Computed values

At the r2SCAN ΔSCF on r2SCAN+rVV10 geometries level, a surface Zn atom (bonded to 3 O, and to N of the adsorbate; 0.1 Å above the adsorbate-free surface's top heavy atom) beside the adsorbed product of the step SiH3* → SiH2* + H* (earlier: SiH3(NiPr2) dissociates at its bond to NiPr2) on clean (10-10) surface of wurtzite ZnO (areal coverage of 0.75 per square nanometer) (remark: its lab check passed, but had no case like this; its calibration, in a metal, may not carry over; the product may have lower forms) shows a Zn 2p3/2 core-level binding energy (CLBE, from the surface's pre-adsorption vacuum level, aligned to one measured peak) of 1025.98 eV.